DFT results

Q: What does LDA give for Ni4Sn5Ge3 [P-43m] (+2.4% uniaxial strain along [001]) (remark: doubtful)?
A: The mean density of states in a window of roughly ±0.4 eV centred on EF is 0.365 states/eV per atom.

Task: estimate the r2SCAN result for VNi2Al2Ga [I4/mmm].
Answer: mean density of states in a window of roughly ±0.4 eV centred on EF 0.491 states/eV per atom, maximum zone-centre phonon frequency ω_max of the modelled cell 390.8 cm-1 and ΔE_mix vs. P4/mmm VNi2Al3 and P4/mmm VNi2Ga3 -19.93 meV per atom

Task: estimate the optB86b-vdW result for Ti4NbWAl6 [C2/m].
Answer: mean density of states in a window of roughly ±0.4 eV centred on EF 0.695 states/eV per atom

Task: estimate the MS-PBEl result for Ba3Sc2ZrSO8 [C2/m].
Answer: mean density of states in a window of roughly ±0.4 eV centred on EF 0.511 states/eV per atom

Task: estimate the HSE06 result for NbW3 [Pm-3n].
Answer: mean density of states in a window of roughly ±0.4 eV centred on EF 0.569 states/eV per atom, maximum zone-centre phonon frequency ω_max of the modelled cell 259.1 cm-1 and enthalpy of mixing ΔH_mix with respect to pure Pm-3n tungsten and Pm-3n niobium 75.52 meV per atom

Task: estimate the SOGGA11 result for Fe6Co2NiSi3 [Imm2].
Answer: mean density of states in a window of roughly ±0.4 eV centred on EF 0.762 states/eV per atom, spin polarization near the Fermi level -19.49 % and maximum site-projected spin moment 2.626 Bohr magnetons

Task: estimate the BEEF-vdW result for NbV3Pd8 [C2/m].
Answer: mean density of states in a window of roughly ±0.4 eV centred on EF 0.879 states/eV per atom

Task: estimate the PBEsol result for Mg4NiRh [P2/m].
Answer: mean density of states in a window of roughly ±0.4 eV centred on EF 0.407 states/eV per atom, maximum zone-centre phonon frequency ω_max of the modelled cell 328.8 cm-1 and ΔE_mix vs. I4/mmm Mg2Rh and I4/mmm Mg2Ni 0.015 meV per atom

Task: estimate the OFR2 result for Nb2Ru [Fmmm].
Answer: mean density of states in a window of roughly ±0.4 eV centred on EF 0.879 states/eV per atom

Task: estimate the PBEsol result for Nb4Ni4SiGe3 [I4mm] (-0.75% uniaxial strain along [110]).
Answer: mean density of states in a window of roughly ±0.4 eV centred on EF 0.713 states/eV per atom, E_strain 0.373 meV per atom and uniaxial stress σ (positive in tension) -1.298 GPa

Q: What does PBEsol give for Mg2CdSc6Ga3 [Cmmm]?
A: The mean density of states in a window of roughly ±0.4 eV centred on EF is 0.737 states/eV per atom.

Q: What does PBEsol give for Sc4PAsBi2 [P2/m]?
A: The mean density of states in a window of roughly ±0.4 eV centred on EF is 0.399 states/eV per atom, the modulus of rigidity (Hill average) is 34.69 GPa, the VRH Young's modulus is 90.95 GPa, the maximum zone-centre phonon frequency ω_max of the modelled cell is 300.0 cm-1, the Poisson's ratio νH in the Hill approximation is 0.311 and the polycrystalline P-wave velocity is 4.390 km/s.

Q: What does r2SCAN-L give for alpha-Ti [P6_3/mmc]?
A: The mean density of states in a window of roughly ±0.4 eV centred on EF is 1.266 states/eV per atom.

Task: estimate the HSE06 result for W3Pt [P2/m].
Answer: mean density of states in a window of roughly ±0.4 eV centred on EF 0.571 states/eV per atom and maximum zone-centre phonon frequency ω_max of the modelled cell 200.6 cm-1

Task: estimate the LDA result for CdSnGePAs [P1].
Answer: mean density of states in a window of roughly ±0.4 eV centred on EF 0.122 states/eV per atom

Task: estimate the r2SCAN result for Nb5Bi [Cmmm].
Answer: mean density of states in a window of roughly ±0.4 eV centred on EF 0.759 states/eV per atom

Q: What does WC give for Pd3CuZn2 [P4/mmm]?
A: The mean density of states in a window of roughly ±0.4 eV centred on EF is 0.282 states/eV per atom.

Q: What does r2SCAN+rVV10 give for Hf3Ir6Zn2Ga [Immm]?
A: The mean density of states in a window of roughly ±0.4 eV centred on EF is 0.264 states/eV per atom.

Task: estimate the optB88-vdW result for Sc6CoNi3Zn2 [I4mm] (+1.6% equibiaxial strain in (001), other strain components zero).
Answer: mean density of states in a window of roughly ±0.4 eV centred on EF 0.742 states/eV per atom

Q: What does PBEsol give for Nb3Te4 [P63/m]?
A: The mean density of states in a window of roughly ±0.4 eV centred on EF is 0.433 states/eV per atom.

Task: estimate the WC result for MgNiPdAl [I4/mmm].
Answer: mean density of states in a window of roughly ±0.4 eV centred on EF 0.438 states/eV per atom

Q: What does HSE06 give for SrP [C2/m]?
A: The mean density of states in a window of roughly ±0.4 eV centred on EF is 0.365 states/eV per atom.

Q: What does PBEsol give for Si [Cmmm]?
A: The mean density of states in a window of roughly ±0.4 eV centred on EF is 0.366 states/eV per atom and the maximum zone-centre phonon frequency ω_max of the modelled cell is 346.4 cm-1.

Q: What does HISS give for NbWRu6Si4 [I4/mmm]?
A: The mean density of states in a window of roughly ±0.4 eV centred on EF is 0.322 states/eV per atom.

Q: What does HSE12s give for Ba2Br5 [Ibam] (-1.5% biaxial strain in the (001) plane) (remark: doubtful)?
A: The mean density of states in a window of roughly ±0.4 eV centred on EF is 0.178 states/eV per atom.

Task: estimate the PBEsol result for SrCu2Ga [C2/m] (remark: doubtful).
Answer: mean density of states in a window of roughly ±0.4 eV centred on EF 0.523 states/eV per atom

Task: estimate the HISS result for Nb3Mo2Ru [P4/mmm].
Answer: mean density of states in a window of roughly ±0.4 eV centred on EF 0.443 states/eV per atom

Q: What does optB88-vdW give for YLu3Sb2Te2 [Cm]?
A: The mean density of states in a window of roughly ±0.4 eV centred on EF is 0.405 states/eV per atom.

Task: estimate the WC result for GaAl5N5P [P3m1].
Answer: mean density of states in a window of roughly ±0.4 eV centred on EF 0.086 states/eV per atom

Task: estimate the mBEEF result for Ga5Al3N7As [P3m1].
Answer: mean density of states in a window of roughly ±0.4 eV centred on EF 0.113 states/eV per atom

Task: estimate the r2SCAN result for Rh8CuAu [P4/m].
Answer: mean density of states in a window of roughly ±0.4 eV centred on EF 1.316 states/eV per atom, maximum zone-centre phonon frequency ω_max of the modelled cell 233.3 cm-1 and ΔE_mix vs. I4/m Rh4Cu and I4/m Rh4Au 0.118 meV per atom

Q: What does rSCAN give for SiGeC2 [Ama2]?
A: The mean density of states in a window of roughly ±0.4 eV centred on EF is 0.270 states/eV per atom.